DFT results

one Hf adatom at the A step of Ru(0001), the step with a square microfacet by PBEsol => energy at the lower step edge relative to the terrace -1.249 eV
lone Co adatom at a step of Mo(110) whose edge runs along a close-packed row by RPBE (remark: functionals disagree on its spin) => energy at the lower step edge relative to the terrace -0.357 eV
a single Pd adatom at a B step (with a triangular microfacet) of Al(111) by RPBE (remark: the adatom is metastable, as it's lower once it enters or rearranges the surface) => energy at the lower step edge relative to the terrace -0.750 eV
individual Ag adatom at the Zr(0001) B-step with triangular microfacets by RPBE (remark: the program warned about an electronic state; the slab's magnetism may be an artefact) => energy at the lower step edge relative to the terrace -0.205 eV
a single Fe adatom at a close-packed step of Ag(100) by r2SCAN+rVV10 (remark: the adatom is metastable, as it's lower once it enters or rearranges the surface) => energy at the lower step edge relative to the terrace -0.388 eV
lone Sb adatom at a step of Nb(110) whose edge runs along a close-packed row by RPBE (remark: the slab's magnetism may be an artefact) => energy at the lower step edge relative to the terrace -0.762 eV
individual Zn adatom at the Pd(111) B-step with triangular microfacets by PBEsol (remark: the program warned about an electronic state) => energy at the lower step edge relative to the terrace -0.720 eV
a single Mg adatom at a B step (with a triangular microfacet) of Cu(111) by PBEsol => energy at the lower step edge relative to the terrace -0.598 eV
lone Pt adatom at a step of Rh(100) whose edge runs along a close-packed row by RPBE => energy at the lower step edge relative to the terrace -0.265 eV